{"formula": "amorphous Al2O3 slab with a coverage of 7.2 OH nm⁻², holding the O-Ru(PhEt)(Et-chd·H)* complex from addition of Ru(PhEt)(Et-chd) to O-H*", "case": "H2 adsorbed, 1.11 nm² of surface per supercell", "xc": "transition-state theory on rev-vdW-DF2//r2SCAN+rVV10", "remark": "not checked against measurements; one patch of a glass that a learned potential made; the slab has a lower form", "E_a(molecular desorption, 250 °C) in the Arrhenius rate law [eV]": 0.02, "base-10 logarithm of the rate constant for desorption of the intact molecule in s⁻¹ at 150 °C": 12.5, "base-10 logarithm of the rate constant for desorption of the intact molecule in s⁻¹ at 250 °C": 12.6, "base-10 logarithm of the rate constant for desorption of the intact molecule in s⁻¹ at 350 °C": 12.6, "base-10 logarithm of the rate constant for desorption of the intact molecule in s⁻¹ at 450 °C": 12.6}
{"formula": "amorphous SiO2 with 4.1 OH per nm²", "case": "(cyclopentadienyl)tris(dimethylamido)hafnium adsorbed, 1.45 nm² cell", "xc": "transition-state theory on ωB97M-V//r2SCAN+rVV10", "remark": "not checked against measurements; one patch of a glass that a learned potential made; the slab has a lower form", "E_a(molecular desorption, 250 °C) in the Arrhenius rate law [eV]": 1.23, "base-10 logarithm of the rate constant for desorption of the intact molecule in s⁻¹ at 150 °C": 6.0, "base-10 logarithm of the rate constant for desorption of the intact molecule in s⁻¹ at 250 °C": 8.8, "base-10 logarithm of the rate constant for desorption of the intact molecule in s⁻¹ at 350 °C": 10.7, "base-10 logarithm of the rate constant for desorption of the intact molecule in s⁻¹ at 450 °C": 12.0}
{"formula": "amorphous Si3N4 with surface densities of 4.3 NH2 and 4.3 NH per nm²", "case": "Mo(CO)6 adsorbed on a full inhibitor layer of benzenethiol (bound by PhSH + NH2* → C6H5S* + NH3; 3.4 per nm²), less one molecule per cell,, 1.16 nm² of surface per supercell", "xc": "transition-state theory on r2SCAN+rVV10", "remark": "not checked against measurements; one patch of a glass that a learned potential made; the slab has a lower form; with estimated vibrations", "E_a(molecular desorption, 250 °C) in the Arrhenius rate law [eV]": 0.38, "log10 of the frequency factor for molecular desorption in s⁻¹ at 250 °C": 16.4, "base-10 logarithm of the rate constant for desorption of the intact molecule in s⁻¹ at 150 °C": 11.9, "base-10 logarithm of the rate constant for desorption of the intact molecule in s⁻¹ at 250 °C": 12.8}
{"formula": "Cu2O(100) surface bearing 5.6 bridging OH groups per nm², representing the native oxide of copper", "case": "acetylacetone (enol) adsorbed, 1.43 nm² of surface per supercell", "xc": "transition-state theory on rev-vdW-DF2//r2SCAN+rVV10", "remark": "not checked against measurements", "E_a(molecular desorption, 250 °C) in the Arrhenius rate law [eV]": 0.65, "base-10 logarithm of the rate constant for desorption of the intact molecule in s⁻¹ at 150 °C": 10.0, "base-10 logarithm of the rate constant for desorption of the intact molecule in s⁻¹ at 250 °C": 11.5, "base-10 logarithm of the rate constant for desorption of the intact molecule in s⁻¹ at 350 °C": 12.5}
{"formula": "non-crystalline Ta2O5 with 4.7 surface OH groups per square nanometer", "case": "MoO2Cl2 adsorbed on a full inhibitor layer of trimethoxy(propyl)silane (bound by Si(nPr)(OMe)3 + H* → SiC5H13O2* + CH4O; 1.6 per nm²), 1.27 nm² of surface per supercell", "xc": "transition-state theory on ωB97M-V//r2SCAN+rVV10", "remark": "not checked against measurements; one patch of a glass that a learned potential made; the slab has a lower form; with estimated vibrations", "E_a(molecular desorption, 400 °C) in the Arrhenius rate law [eV]": 0.90, "base-10 logarithm of the rate constant for desorption of the intact molecule in s⁻¹ at 250 °C": 9.2, "base-10 logarithm of the rate constant for desorption of the intact molecule in s⁻¹ at 400 °C": 11.1, "base-10 logarithm of the rate constant for desorption of the intact molecule in s⁻¹ at 550 °C": 12.3}
{"formula": "non-crystalline HfO2 with 6.7 surface OH groups per square nanometer", "case": "MoCl5 adsorbed on a full inhibitor layer of butylphosphonic acid (bound by BuPO3H2 + OH* → PC4H10O3* + H2O; 3.3 per nm²), less one molecule per cell,, 1.19 nm² of surface per supercell", "xc": "transition-state theory on rev-vdW-DF2//r2SCAN+rVV10", "remark": "not checked against measurements; one patch of a glass that a learned potential made; with estimated vibrations", "E_a(molecular desorption, 400 °C) in the Arrhenius rate law [eV]": 1.12, "base-10 logarithm of the rate constant for desorption of the intact molecule in s⁻¹ at 250 °C": 8.2, "base-10 logarithm of the rate constant for desorption of the intact molecule in s⁻¹ at 400 °C": 10.6, "base-10 logarithm of the rate constant for desorption of the intact molecule in s⁻¹ at 550 °C": 12.2}
{"formula": "bare Cu(111)", "case": "RuO4 adsorbed on a full inhibitor layer of pyrrole (bound by pyrrole → C4H4N* + ½ H2; 4.0 per nm²), 1.48 nm² cell", "xc": "transition-state theory on optB88-vdW//r2SCAN+rVV10", "remark": "not checked against measurements; with estimated vibrations", "E_a(molecular desorption, 250 °C) in the Arrhenius rate law [eV]": 2.50, "base-10 logarithm of the rate constant for desorption of the intact molecule in s⁻¹ at 150 °C": -12.8, "base-10 logarithm of the rate constant for desorption of the intact molecule in s⁻¹ at 250 °C": -7.1, "base-10 logarithm of the rate constant for desorption of the intact molecule in s⁻¹ at 350 °C": -3.2}
{"formula": "bare Mo(110)", "case": "trimethylamine adsorbed, 1.12 nm² cell", "xc": "transition-state theory on r2SCAN+rVV10", "E_a(molecular desorption, 250 °C) in the Arrhenius rate law [eV]": 1.25, "log10 of the frequency factor for molecular desorption in s⁻¹ at 250 °C": 16.7, "base-10 logarithm of the rate constant for desorption of the intact molecule in s⁻¹ at 150 °C": 1.9, "base-10 logarithm of the rate constant for desorption of the intact molecule in s⁻¹ at 250 °C": 4.7, "base-10 logarithm of the rate constant for desorption of the intact molecule in s⁻¹ at 350 °C": 6.6, "base-10 logarithm of the rate constant for desorption of the intact molecule in s⁻¹ at 450 °C": 8.0}
{"formula": "bare Ru(0001)", "case": "(ethylcyclopentadienyl)(pyrrolyl)ruthenium adsorbed on a full inhibitor layer of aniline (bound by aniline → C6H6N* + ½ H2; 1.9 per nm²), 1.57 nm² cell", "xc": "transition-state theory on rev-vdW-DF2//r2SCAN+rVV10", "remark": "not checked against measurements; the inhibitors move aside, over an unknown barrier; with estimated vibrations", "E_a(molecular desorption, 250 °C) in the Arrhenius rate law [eV]": 1.65, "base-10 logarithm of the rate constant for desorption of the intact molecule in s⁻¹ at 150 °C": -1.2, "base-10 logarithm of the rate constant for desorption of the intact molecule in s⁻¹ at 250 °C": 2.5, "base-10 logarithm of the rate constant for desorption of the intact molecule in s⁻¹ at 350 °C": 5.1}
{"formula": "clean W(110) surface", "case": "MoCl5 adsorbed on a full inhibitor layer of 1,2-ethanedithiol (bound by ethanedithiol → C2H4* + 2 S* + H2; 2.0 per nm²), less one molecule per cell,, 1.48 nm² of surface per supercell", "xc": "transition-state theory on optB88-vdW//r2SCAN+rVV10", "remark": "not checked against measurements; the inhibitors move aside, over an unknown barrier; with estimated vibrations", "E_a(molecular desorption, 400 °C) in the Arrhenius rate law [eV]": 4.91, "base-10 logarithm of the rate constant for desorption of the intact molecule in s⁻¹ at 250 °C": -28.7, "base-10 logarithm of the rate constant for desorption of the intact molecule in s⁻¹ at 400 °C": -18.1, "base-10 logarithm of the rate constant for desorption of the intact molecule in s⁻¹ at 550 °C": -11.4}
{"formula": "hydroxylated monoclinic ZrO2 (-111) surface with a bridging OH density of 4.5 nm⁻²", "case": "tricarbonyl(trimethylenemethane)ruthenium adsorbed on a full inhibitor layer of aniline (bound by aniline + OH* → C6H6N* + H2O; 2.3 per nm²), 1.33 nm² of surface per supercell", "xc": "transition-state theory on HSE06-D3(BJ)//r2SCAN+rVV10", "remark": "not checked against measurements; with estimated vibrations", "E_a(molecular desorption, 250 °C) in the Arrhenius rate law [eV]": 0.88, "base-10 logarithm of the rate constant for desorption of the intact molecule in s⁻¹ at 150 °C": 7.0, "base-10 logarithm of the rate constant for desorption of the intact molecule in s⁻¹ at 250 °C": 9.0, "base-10 logarithm of the rate constant for desorption of the intact molecule in s⁻¹ at 350 °C": 10.3}
{"formula": "pristine TiN(100)", "case": "tricarbonyl(trimethylenemethane)ruthenium adsorbed on a full inhibitor layer of thiophene (bound by thiophene → C4H3S* + ½ H2; 3.9 per nm²), 1.78 nm² of surface per supercell", "xc": "transition-state theory on r2SCAN+rVV10", "remark": "not checked against measurements; with estimated vibrations", "E_a(molecular desorption, 250 °C) in the Arrhenius rate law [eV]": 0.82, "log10 of the frequency factor for molecular desorption in s⁻¹ at 250 °C": 19.3, "base-10 logarithm of the rate constant for desorption of the intact molecule in s⁻¹ at 150 °C": 9.5, "base-10 logarithm of the rate constant for desorption of the intact molecule in s⁻¹ at 250 °C": 11.4, "base-10 logarithm of the rate constant for desorption of the intact molecule in s⁻¹ at 350 °C": 12.7}
{"formula": "bare Pt(111)", "case": "tetrakis(dimethylamido)hafnium adsorbed on a full inhibitor layer of butanethiol (bound by BuSH → C4H9S* + ½ H2; 5.4 per nm²), less one molecule per cell,, 1.67 nm² cell", "xc": "transition-state theory on optB88-vdW//r2SCAN+rVV10", "remark": "not checked against measurements; with estimated vibrations", "E_a(molecular desorption, 250 °C) in the Arrhenius rate law [eV]": 1.06, "base-10 logarithm of the rate constant for desorption of the intact molecule in s⁻¹ at 150 °C": 6.4, "base-10 logarithm of the rate constant for desorption of the intact molecule in s⁻¹ at 250 °C": 8.9, "base-10 logarithm of the rate constant for desorption of the intact molecule in s⁻¹ at 350 °C": 10.5}
{"formula": "wurtzite CoO(0001) with 5.7 bridging OH per nm² (a model of native cobalt oxide)", "case": "HfCl4 adsorbed on a full inhibitor layer of butanethiol (bound by BuSH + OH* → C4H9S* + H2O; 5.7 per nm²), less one molecule per cell,, 1.40 nm² of surface per supercell", "xc": "transition-state theory on r2SCAN+rVV10", "remark": "not checked against measurements; with estimated vibrations", "E_a(molecular desorption, 250 °C) in the Arrhenius rate law [eV]": 0.94, "log10 of the frequency factor for molecular desorption in s⁻¹ at 250 °C": 16.8, "base-10 logarithm of the rate constant for desorption of the intact molecule in s⁻¹ at 150 °C": 5.6, "base-10 logarithm of the rate constant for desorption of the intact molecule in s⁻¹ at 250 °C": 7.7, "base-10 logarithm of the rate constant for desorption of the intact molecule in s⁻¹ at 350 °C": 9.2}